Simulation summary

rhombohedral K2Sn2O3 | r²SCAN+rVV10 | E_form -1.63 eV per atom